| Compound | Symmetry | System | Theory | Remark | Result |
|---|---|---|---|---|---|
| CrTaF6 | Fm-3m | - | PBEsol | doubtful: two programs disagree under PBEsol | density of states within about 0.2 eV of the Fermi level 1.131 states/eV per atom; spin polarisation near the Fermi level -16.46 % |
| Zn2InAl2 | I4/mmm | - | PBEsol | - | density of states within about 0.2 eV of the Fermi level 0.264 states/eV per atom; Drude plasma energy (mean over directions) 8.090 eV; Drude plasma energy (in the basal plane) 9.070 eV; Drude plasma energy (along c) 5.638 eV; resistivity times mean free path, ρλ (mean over directions) 10.33 10⁻¹⁶ Ω m²; resistivity times mean free path, ρλ (in the basal plane) 8.342 10⁻¹⁶ Ω m² |
| RuSi | C2/m | - | PBEsol | - | density of states within about 0.2 eV of the Fermi level 0.942 states/eV per atom; mean Fermi velocity 3.011 10⁵ m/s; Drude plasma energy (mean over directions) 4.774 eV; resistivity times mean free path, ρλ (mean over directions) 8.499 10⁻¹⁶ Ω m² |
| AgCuIn | I4mm | -4.5% biaxial strain in the (100) plane | HSE06 | - | density of states within about 0.2 eV of the Fermi level 0.223 states/eV per atom; mean Fermi velocity 13.43 10⁵ m/s; energy relative to the unstrained cell 14.96 meV/atom; mean in-plane stress, positive in tension -2.474 GPa |